Simulation summary

Formula & Space group & Case & Method & Remark & Result \\
\hline
clean W(110) & - & tetrakis(dimethylamido)hafnium adsorbed on a full inhibitor layer of CF3COOH (bound by CF3COOH → C2OF3* + O* + ½ H2; 3.4 per nm²), 1.48 nm² cell & transition-state theory on optB88-vdW//r2SCAN+rVV10 & not checked against measurements; the adsorbed precursor is ionized, so this holds only at about one per cell; with estimated vibrations & Arrhenius parameter Ea of molecular desorption at 250 °C 1.37 eV; log10 k_des (k_des in s⁻¹) for desorption of the intact molecule at 150 °C 2.7; log10 k_des (k_des in s⁻¹) for desorption of the intact molecule at 250 °C 5.9; log10 k_des (k_des in s⁻¹) for desorption of the intact molecule at 350 °C 8.0 \\
reaction 3 Rh(Me-amd)(CO)2(g) + 4/3 Si3H8(g) → Rh3Si4(s) + 3/2 CH3CHNCH3(g) + 3/2 CH3NCCH2(g) + 3 HCN(g) + 6 CO(g) + 25/3 H2(g) & - & Me-amd: N,N'-dimethylacetamidinate & optB88-vdW//rev-vdW-DF2 & this method missed its lab check, putting depositions too far uphill & electronic energy change of the reaction, ΔE 5.90 eV; free energy of reaction, ΔGr, at 200 °C and a partial pressure of 1 bar for each gas -5.53 eV; free energy of reaction, ΔGr, at 300 °C and a partial pressure of 1 bar for each gas -7.57 eV; free energy of reaction, ΔGr, at 400 °C and a partial pressure of 1 bar for each gas -9.62 eV \\
lone copper atom on a free-standing one-layer 1H-MoS2 membrane with a top-side S vacancy dimer & - & where it lands from above, in a periodic sheet of 79 atoms & HSE06+rVV10 on r2SCAN+rVV10 geometries & - & energy of the highest occupied state referenced to the atom-side vacuum level -5.59 eV; LUMO level, with the atom-side vacuum level as zero -4.73 eV \\
RuAl (ruthenium aluminide) & Pm-3m & surface step with line direction [1-10] on the (110) plane, unreconstructed, one layer high, from the vicinal (3 3 -1) surface with terraces 8.9 Å wide, second lowest-energy edge termination in PBEsol at midway chemical potentials, whose least coordinated atom is Ru with 7 neighbours, with 0.5 fewer Al atoms per period than the crystal and its terraces would have & RPBE on rescaled PBEsol geometries & such dipoles came out smaller than the few measured ones & step dipole moment per repeat unit (positive when it reduces the work function) 0.001 D \\
I-covered Pt(111) at a coverage of 3.7 I atoms/nm², starting from the clean surface & - & removal of one surface atom as Pt(g), 0.80 nm² cell & rev-vdW-DF2//r2SCAN+rVV10 & not checked against measurements; an upper bound & minimum removal energy over the sites sampled, any ligands coming from the surface 6.55 eV \\
gas-phase reaction WI5 → WI4 + I & - & - & a collision-limit estimate on r2SCAN-D4//PBE0-D3(BJ) & not checked against measurements & log10 of an upper bound on the high-pressure rate constant in s⁻¹ at 200 °C 3.4; log10 of an upper bound on the high-pressure rate constant in s⁻¹ at 300 °C 5.5; log10 of an upper bound on the high-pressure rate constant in s⁻¹ at 400 °C 7.1 \\
freestanding (111)-oriented monoclinic ZrO2 (P21/c) thin film with a thickness of 5 cation layers & - & with 4 × (O added as a peroxide) on each face per 49 Å² cell & r2SCAN+rVV10 & not checked against measurements & average bond distance in metal layer 1 counting inward from the surface (mean of top and bottom) 2.152 angstrom; average bond distance in metal layer 2 counting inward from the surface (mean of top and bottom) 2.138 angstrom; average bond distance in metal layer 3 counting inward from the surface (mean of top and bottom) 2.140 angstrom \\
monoclinic HfO2 & P21/c & Lu on Hf's site, net spin 2 μB at charge +1 and 1 μB at charge 0 & HISS + one-dimensional multiphonon theory with HSE06 coupling & the same atoms are lower as another defect; the host also self-traps holes; from an extrapolated curve; near or past the s-wave limit, so it only shows fast capture; such values missed their lab check badly, and real capture can be far faster & direct multiphonon-emission cross section for valence-band hole capture at 300 K, q = 0 4.4e-15 cm² \\
TiN (100), bare & - & reaction [C5H7O2]* + MoOCl4 → Cl* + [C5H7O2]MoOCl3* at a full inhibitor layer of acetylacetone (enol) (bound by Hacac → C5H7O2* + ½ H2; 3.4 per nm²), 1.78 nm² cell, gas at 10 Pa & transition-state theory on optB88-vdW//r2SCAN+rVV10 & not checked against measurements; each molecule is taken to wait as the bound ion; from a constrained structure, not a true saddle; its electronic state is in doubt; the adsorbed precursor is ionized, so this holds only at about one per cell; the top may be a constrained point on the way into the layer; with estimated vibrations & log10 of the rate constant from the adsorbed state in s⁻¹ at 400 °C -6.6 \\
Ti-site Cl at the (131) twin boundary in the C54 phase of TiSi2 & - & substituting for Ti 0.4 Å from the boundary plane, one solute atom per 0.73 nm², with a the shortest axis and c the longest & r2SCAN & not checked against measurements; the solute relaxes over 1 Å off that site & segregation energy from substitutional solution in the TiSi2 bulk (negative when the solute is bound) -0.59 eV \\
scandium-doped wurtzite AlN (8.33% of cation sites) & - & (0001) film at 0% biaxial strain, one quasi-random Al44Sc4N48 cell & HSE06 on r2SCAN+rVV10 geometries & this method missed its lab check & computed electronic band gap (counting any defect levels) 5.48 eV \\
dissociation of adsorbed SiHOC(CH3)(CHC(CH3)(O)) into adsorbed SiOC(CH3)(CHC(CH3)(O)) and an adsorbed H atom on the (211) surface of Rh & - & - & RPBE//rev-vdW-DF2 & not checked against measurements; a bond is so stretched that an adsorbate may be little more than its pieces & reaction energy E_rxn, non-interacting separate adsorbates -1.22 eV \\
gas-phase silylation reaction TiI4 + SiH4 → Ti(SiH3)I3 + HI & - & - & ωB97M-V//ωB97X-D3(BJ) & - & quantum tunnelling correction factor at 100 °C from the Eckart model for the highest transition state 1.1; quantum tunnelling correction factor at 200 °C from the Eckart model for the highest transition state 1.1; quantum tunnelling correction factor at 300 °C from the Eckart model for the highest transition state 1.1; quantum tunnelling correction factor at 400 °C from the Eckart model for the highest transition state 1 \\
gas-phase DEA reaction GeH2(NH2)2 + e⁻ → GeH(NH2)2⁻ + H & - & - & PBE0-D3(BJ)//ωB97X-D3(BJ) & not checked against measurements & thermochemical threshold Eth(0 K) 1.98 eV \\
NiAl (nickel monoaluminide) & Pm-3m & Cu dopant on an Al site (Cu_Al) & r2SCAN & - & Bader charge on Cu -0.11 e; magnetic moment on the Cu atom 0.0 μB; relaxation volume ΔV_rel -1.9 Å³; minimum Cu-Ni distance 2.51 angstrom; minimum Cu-Al distance 2.82 angstrom \\
ionizing collision of an electron with a free IrO2I molecule producing IrOI + O⁺ + 2e & - & - & B2GP-PLYP-D3(BJ)//ωB97X-D3(BJ) & not checked against measurements; includes a large, rough spin-orbit shift; a ground state's spin is unsure & thermochemical threshold Eth(0 K) 19.28 eV \\